Formula; Case; Theory; Remark; Mean length of the stretching bonds [Å]
α-cristobalite SiO2(101) with 4.9 single silanols per nm²; "band of the Si-O stretch of OH bonded to Hf and Si (mixed with the bend of OH bonded to Si; motion of the slab's own bonds; 2 modes per cell) at the reacting site after the step O-HfCl3* + H2 → O-HfHCl2* + HCl (earlier: HfCl4 binds at O-H and loses Cl as HCl), 1.6 nm² cell"; GGA-PBEsol; the product may have lower forms; 1.689